Calculated properties

At the GGA-PBEsol level, ordered Al₀.₂₅Ga₀.₇₅Bi (P4̄3m, No. 215) shows a G_VRH of 21.16 GPa, a modulus of elasticity (Hill average) of 54.39 GPa, a single-crystal elastic constant C11 of 61.58 GPa, a single-crystal elastic constant C12 of 32.60 GPa and a single-crystal elastic constant C44 of 27.26 GPa. According to B3PW91, ordered HgS₀.₅Se₀.₅ (P3m1, No. 156) has a calculated band gap of 0.00 eV.